Computed values

[ωB97M-V/SMD//B3LYP-D4] first transition state in the aqueous cleavage of the Si-O bond of SiF3-OPO(OH)2 (a cluster model of phosphosilicate glass) by HF, 3 further explicit waters, etchant at 1 mol/L, associative path; at this point: Si-F forms and H transfer: Si-O Wiberg bond order (bond to the leaving group) = 0.71, intrinsic atomic orbital charge on the central Si = 2.11 e, intrinsic atomic orbital charge on the leaving O = -0.98 e, Si-F Wiberg bond order (forming bond) = 0.18
[ωB97M-V/SMD//B3LYP-D4] first intermediate in the aqueous cleavage of the Si-O bond of Si(OSiH3)2Cl-OSiH3 (a cluster model of SiO2) by HF with H3O⁺, 3 further explicit waters, etchant at 1 mol/L, its parts already together, associative path; at this point: adduct: Si-O Wiberg bond order (bond to the leaving group) = 0.56, intrinsic atomic orbital charge on the central Si = 1.86 e, intrinsic atomic orbital charge on the leaving O = -0.97 e, Si-F Wiberg bond order (new bond) = 0.62
[ωB97M-V/SMD//B3LYP-D4] first intermediate of Si–O bond scission in Si(OSiH3)(OH)2-OSiH3 (SiO2 cluster model) by HF in water, 2 further explicit waters, etchant at 1 mol/L, associative path; at this point: adduct: Si-O Wiberg bond order (bond to the leaving group) = 0.48, intrinsic atomic orbital charge on the central Si = 1.91 e, intrinsic atomic orbital charge on the leaving O = -0.96 e, Si-F Wiberg bond order (new bond) = 0.48
[ωB97M-V/SMD//B3LYP-D4] second intermediate in the aqueous cleavage of the Si-O bond of SiF3-OSi(CH3)3 (a cluster model of a silylated oxide or low-k film) by H3PO4, 3 further explicit waters, etchant at 1 mol/L, associative path; at this point: adduct: Si-O Wiberg bond order (bond to the leaving group) = 0.56, intrinsic atomic orbital charge on the central Si = 1.95 e, intrinsic atomic orbital charge on the leaving O = -0.96 e
[ωB97M-V/SMD//B3LYP-D4] second transition state in the aqueous cleavage of the Si-O bond of Si(CH2SiH3)(OH)2-OSiH3 (a cluster model of a low-k film or a silane's monolayer) by HF2⁻, 3 further explicit waters, etchant at 1 mol/L, associative path; at this point: 3 H transfers: Si-O Wiberg bond order (bond to the leaving group) = 0.68, intrinsic atomic orbital charge on the central Si = 1.81 e, intrinsic atomic orbital charge on the leaving O = -1.01 e
[ωB97M-V/SMD//B3LYP-D4] fourth intermediate in the aqueous cleavage of the Si-O bond of SiF3-OB(OH)2 (a cluster model of borosilicate glass) by H3PO4, 3 further explicit waters, etchant at 1 mol/L, associative path; at this point: adduct: Si-O Wiberg bond order (bond to the leaving group) = 0.27, intrinsic atomic orbital charge on the central Si = 1.96 e, intrinsic atomic orbital charge on the leaving O = -0.67 e
[ωB97M-V/SMD//B3LYP-D4] intermediate in the aqueous cleavage of the Si-O bond of Si(OH)3-OH by H3PO4 with H3O⁺, 3 further explicit waters, etchant at 1 mol/L, its parts already together, associative path; at this point: adduct: Si-O Wiberg bond order (bond to the leaving group) = 0.38, intrinsic atomic orbital charge on the central Si = 1.90 e, intrinsic atomic orbital charge on the leaving O = -0.70 e
[ωB97M-V/SMD//B3LYP-D4] the second intermediate in the aqueous cleavage of the Si-O bond of SiF2-O in the ring SiF2O(SiH2O)2 (a cluster model of strained SiO2) by acid hydrolysis with H3O⁺, 3 further explicit waters, etchant at 1 mol/L, associative path; at this point: adduct: Si-O Wiberg bond order (bond to the leaving group) = 0.31, intrinsic atomic orbital charge on the central Si = 2.00 e, intrinsic atomic orbital charge on the leaving O = -0.85 e